With DFT-PBEsol, we obtain for Al,H-codoped polar orthorhombic ZrO2 (Pca2₁) with Al on 6.25% of cation sites and H on 3.12% of anion sites (stress-free, one quasi-random Zr30Al2O62H2 cell, single domain, axis 1 the long one and 3 along the polarization as counted from fluorite) (remark: not checked against measurements) a piezoelectric constant e33 of -1.93 C/m², a piezoelectric constant e31 of -1.64 C/m², a piezoelectric constant e32 of -1.87 C/m², a piezoelectric constant e15 of -0.26 C/m² and a piezoelectric constant e24 of 0.80 C/m².